Calculated properties

Sc4Au5Zn (P4/mmm, #123); r²SCAN; zinc electric field gradient (Vzz): -1.76 ×10²¹ V/m²; asymmetry parameter of the electric field gradient at Zn: 0.00; Zn quadrupolar coupling constant CQ (absolute value): 5.20 MHz; Zn NQR frequency ν_NQR (highest line): 1.56 MHz
ordered Hf0.5Zr0.5C (R-3m, #166); r²SCAN; elastic modulus c11: 478 GPa; elastic modulus c12: 114 GPa; elastic modulus c13: 121 GPa; elastic modulus c33: 472 GPa; elastic modulus c44: 187 GPa; elastic modulus c14: 8.1 GPa
La2Ni3IrSn4 (P-4m2, #115); r²SCAN; theoretical energy gap: 0.00 eV
TiCrAl6 (P4/mmm); r²SCAN (remark: metallic, and in good metals electrons carry most of the heat); ratio of bulk to shear moduli (K/G): 1.18; longitudinal speed of sound: 8.07 km s⁻¹; speed of sound (transverse waves): 5.09 km s⁻¹; average speed of sound: 5.60 km s⁻¹; ΘD: 675 K; amorphous limit of the lattice thermal conductivity: 1.7 W m⁻¹ K⁻¹
Cs3NiCl7 (P4/mbm, #127); r²SCAN+U+rVV10; valence-band separation Ev1 − Ev2: 0.00 eV
Y2Ir3Ge5 (Ibam, #72); r²SCAN; 4d-projected electron count per Y site in the occupied bands: 2.1; Y 4d-band center vs. EF (occupied states): -2.90 eV; 5d-projected electron count per Ir site in the occupied bands: 8.1; Ir 5d-band center vs. EF (occupied states): -3.36 eV; 4s-projected electron count per Ge site in the occupied bands: 1.4; Ge 4s-band center vs. EF (occupied states): -9.41 eV
YbBe2Si2 (P4/nmm, #129); r²SCAN; DOS at the Fermi level (SOC included): 0.28 per eV per atom
BaLa2NiO5 (Immm, #71); r²SCAN+U; electron DOS mass mde: 0.99 m_0; electron effective density of states (Nc) at room temperature: 2.5e+19 per cm³; energy difference from the first conduction band to the next with the same spin: 0.87 eV; hole effective mass: 2.0 m_0; hole DOS effective mass: 5.1 m_0; NV (300 K): 2.9e+20 per cm³
RbGaUCl6 (P-31c, #163); r²SCAN+U; U-site μ_spin magnitude (incl. SOC): 1.78 μ_B; total spin magnetic moment with spin-orbit coupling: 1.90 μB per formula unit
La6ScZn5 (Cmmm, #65); r²SCAN; Re(ε) at 633 nm: -7.4; imaginary part of the dielectric function at 633 nm: 20
Ir2TiAl (I4/mmm, #139); r²SCAN; DOS at EF: 0.22 per eV per atom
La2Ir4GaSi3 (P-4m2, #115); r²SCAN; shortest Ir–Si distance: 2.43 Å; shortest Ir–Ga distance: 2.50 Å; shortest La–Ir distance: 3.18 Å
Ba2AuInTe5 (Cmc21, #36); r²SCAN+rVV10; ωp: 0.86 eV; rms Fermi velocity ⟨v_F²⟩^(1/2): 2.40 ×10⁵ m/s; λ × ρ0: 177 ×10⁻¹⁶ Ω m²; smallest principal plasma frequency: 0.17 eV; largest intraband plasma frequency: 1.40 eV; electrical resistivity times electron mean free path (ρ·λ) for transport along the best axis: 71.2 ×10⁻¹⁶ Ω m²
Ba3W2O9 (R-3m); HSE; theoretical energy gap: 4.15 eV
Zr3Cr2Mn7 (R-3m, #166); r²SCAN; fractional change in magnetic moment per fractional change in volume: 1.24; bulk modulus −V(∂P/∂V): 81.1 GPa
Ca5Cu2Au (I4/mcm, #140); r²SCAN; Re(ε) at 633 nm: -10; imaginary part of the dielectric function at 633 nm: 9.1
GdMoO4Br (P-1, #2); r²SCAN; V/N: 18.1 Å^3/atom
AgIn2SbO6 (R3, #146); r²SCAN; ratio of bulk to shear moduli (K/G): 3.08; longitudinal speed of sound: 5.40 km s⁻¹; speed of sound (transverse waves): 2.57 km s⁻¹; average speed of sound: 2.89 km s⁻¹; ΘD: 366 K; amorphous limit of the lattice thermal conductivity: 1.1 W m⁻¹ K⁻¹
Y3AuS6 (P-1); r²SCAN; shear modulus of elasticity: 28.2 GPa; Young's modulus (Y): 74.9 GPa; Poisson coefficient: 0.33; density: 4.72 g/cm^3; bulk modulus −V(∂P/∂V): 69.2 GPa; A^U: 1.0
ZrTi2B6 (P6/mmm, #191); r²SCAN; unscreened intraband plasma energy: 3.91 eV; smallest principal value of unscreened ħω_p: 3.77 eV; position of the lowest plasmon resonance: 22.03 eV; fraction of incident sunlight absorbed by an opaque specimen: 43 %; T_lum (film thickness 10 nm): 22 %; hyperbolic bandwidth: 0.00 eV
Tl3La2AcTe6 (C2/m, #12); r²SCAN+rVV10; electron effective mass in a direction tilted 2 degrees from the a axis: 0.53 m_0; me* along b: 0.60 m_0; effective electron mass at 2° to the ab-plane normal: 1.5 m_0
RaCrN3 (P21/m, #11); r²SCAN; magnetic moment per atom: 0.20 μB/atom
Sr4Tc3O10 (I4/mmm, #139); r²SCAN shifted to the HSE06 gap; n(E ⊥ c) at 589 nm: 2.60; refractive index n in the crystallographic c direction at λ = 589 nm: 2.47
Au2BiSb (Pmmn); r²SCAN+rVV10; 5d-projected electron count per Au site in the occupied bands: 9.6; Au 5d-band center vs. EF (occupied states): -5.10 eV; 6s-projected electron count per Bi site in the occupied bands: 1.9; Bi 6s-band center vs. EF (occupied states): -11.13 eV; 6p-projected electron count per Bi site in the occupied bands: 3.2; Bi 6p-band center vs. EF (occupied states): -3.36 eV